First-principles data

BiSi$_2$NbO$_8$ (space group I$\bar{4}$m2) | r2SCAN meta-GGA | mean electron effective mass: 1.56 electron masses
HfZnCu$_2$S$_4$ (space group I$\bar{4}$) | DFT (PBEsol) | lattice constant a: 5.334 Å | lattice constant c: 10.81 Å